According to r2SCAN, a Ga atom (bonded to 4 O; 2.41 Å from the defect) at interstitial H (charge +1; as a hydroxyl; nearest metals Ga at 2.4 Å, Zn at 2.4 Å, Ga at 3.0 Å, Zn at 3.1 Å and Zn at 3.5 Å) in a-GaZnO (Ga:Zn = 1:1) (remark: not checked against measurements; a learned potential made the glass; without the cell's charged background, about 0.2 eV higher per unit of positive charge; with the core hole its sign may differ) has an initial-state Ga 1s core-level binding energy shift relative to the Ga average in the defect-free film of -0.02 eV and an initial-state contribution to the Ga 1s binding energy shift, referenced to the same atom with no defect present of 0.20 eV.
At the r2SCAN level, a Ga atom (neighbours O at 1.86, 1.90, 1.95 and 2.27 Å; H at 1.55 Å; nearest metal Ga at 2.86 Å; 1.55 Å from the defect) at an O vacancy holding one H (charge +1; as H on metal; the missing O was bonded to 2 Ga and 1 Zn; nearest metals Ga at 1.7 Å, Zn at 3.0 Å, Ga at 3.0 Å, Ga at 3.2 Å and Ga at 3.5 Å) in a-GaZnO (Ga:Zn = 2:1) (remark: not checked against measurements; a learned potential made the glass; includes a lasting rearrangement of the glass; without the cell's charged background, about 0.2 eV higher per unit of positive charge; with the core hole its sign may differ) shows an initial-state Ga 1s core-level binding energy shift relative to the Ga average in the defect-free film of -0.18 eV and an initial-state contribution to the Ga 1s binding energy shift, referenced to the same atom with no defect present of -0.23 eV.